crystal, space group, case, method, principal ¹³C hyperfine value (smallest in size) [MHz], principal ¹³C hyperfine value (middle in size) [MHz], principal ¹³C hyperfine value (largest in size) [MHz], core-polarization part of the isotropic ¹³C hyperfine coupling [MHz]
4H-SiC, "P6₃mc, no. 186", "defect pair of an O dopant on a C site and the C vacancy, 4H polytype, charge -1, spin 1/2, on the hexagonal site of C and the quasi-cubic site of C, about Cs symmetry, nucleus: C with 4 Si at 1.88 to 1.97 Å, 4.01 Å from the atom with the most spin, mean of 2 alike", HSE06, 35.2, 35.8, 43.2, -1.76